HSE12s+SOC predicts that orthorhombic Cs2PtS2 (Immm) has a lowest zone-center optical phonon frequency (negative if imaginary) of 44.12 cm-1.
HSE06 predicts that tetragonal Cd4SSeTe2 (P-42m) (shear strain of +2.25% between the [001] and [100] directions) has a lowest zone-center optical phonon frequency (negative if imaginary) of 43.08 cm-1.
PBEsol predicts that tetragonal LiO (P42/mnm) has a lowest zone-center optical phonon frequency (negative if imaginary) of 97.43 cm-1.
PBEsol gives delafossite ScCuO2 (R-3m) a lowest zone-center optical phonon frequency (negative if imaginary) of 131.6 cm-1, a mean phonon thermal conductivity κ_ph at a temperature of 300 K of 15.70 W/m·K, a κ_L (⊥ c, 300 K) of 14.81 W/m·K, a lattice thermal conductivity parallel to c (300 K) of 17.46 W/m·K and an average lattice thermal conductivity of the isotopically pure crystal at 300 K of 15.88 W/m·K.
LDA predicts that hcp Au (+0.5% [11-20] uniaxial strain) has a lowest zone-center optical phonon frequency (negative if imaginary) of 30.24 cm-1.
MACE-MPA-0 (machine-learned potential) predicts that tetragonal Ba2Zn2As2O (I4/mmm) has a lowest zone-center optical phonon frequency (negative if imaginary) of -94.15 cm-1.
r²SCAN predicts that tetragonal KLi2VO4 (I-42m) (at p = 2.5 GPa) has a lowest zone-center optical phonon frequency (negative if imaginary) of 165.5 cm-1, a mean high-frequency relative permittivity of 3.109, an orientationally averaged refractive index in the long-wavelength limit of 1.763 and a birefringence (n_e − n_o) of 0.040.
PET-OMat-S (machine-learned potential) predicts that monoclinic InGaAl2P2Sb2 (P2) ((001) in-plane biaxial strain of +2.4%, no out-of-plane cell relaxation) has a lowest zone-center optical phonon frequency (negative if imaginary) of 59.30 cm-1.
r²SCAN gives SrAl2Te4 (I422) a lowest zone-center optical phonon frequency (negative if imaginary) of 40.64 cm-1, a mean high-frequency relative permittivity of 6.414 and an orientationally averaged refractive index in the long-wavelength limit of 2.533.
r2SCAN+D3(BJ) predicts that monoclinic HfSnPt2Se8 (P2/m) (-2.4% [100] uniaxial strain) has a lowest zone-center optical phonon frequency (negative if imaginary) of -68.54 cm-1.
HSE06 predicts that rhombohedral BiGaF6 (R-3) (-1% equibiaxial strain in (11-20)) has a lowest zone-center optical phonon frequency (negative if imaginary) of 81.89 cm-1.
PET-OMAD-S+D3(BJ) (machine-learned potential) predicts that cubic TiRhAs (F-43m) has a lowest zone-center optical phonon frequency (negative if imaginary) of 225.9 cm-1.
HSE06 predicts that rhombohedral Zn3Mg2STe4 (R3m) (at the lattice parameters of Cd3Mg2STe4) has a lowest zone-center optical phonon frequency (negative if imaginary) of -33.37 cm-1.
rVV10 gives trigonal TaWS3Se (P3m1) a lowest zone-center optical phonon frequency (negative if imaginary) of 19.91 cm-1.
PET-MAD-S 1.6 (machine-learned potential) gives zinc-blende GaSb (F-43m) (+3.6% shear strain between [001] and [110]) a lowest zone-center optical phonon frequency (negative if imaginary) of 218.3 cm-1.
LDA predicts that cubic AgPdAl2 (Fm-3m) has a lowest zone-center optical phonon frequency (negative if imaginary) of 112.1 cm-1.